PBE0-D3(BJ) on r2SCAN+rVV10 geometries gives one N2 molecule in vitreous WO₃ (at the minimum-energy site of one simulation cell, centre 2.98 Å from the closest atom of the guest-free glass, closest contact N···O = 2.84 Å) (remark: not checked against measurements; a learned potential made the glass; its cells are open ones, with large voids) a dissolution energy (referenced to the free gas, negative if favorable) of -0.31 eV.